Simulation summary

O vacancy with added F near the interface of orthorhombic Hf0.5Zr0.5O2(100) on amorphous SiO2, at a depth of 0.7 Å in orthorhombic Hf0.5Zr0.5O2, measured from interface 1
functional: hybrid DFT (HSE06)
remark: one site in one model; shallow levels aren't counted
most stable charge state for E_F at the valence band maximum of orthorhombic Hf0.5Zr0.5O2: 1 e
favored charge state at E_F = E_C of orthorhombic Hf0.5Zr0.5O2: -1 e